SrZnO2 [No. 63] by rev-vdW-DF2 (remark: doubtful: it includes the strain energy of another functional's geometry) => formation energy per atom -2.3 eV/atom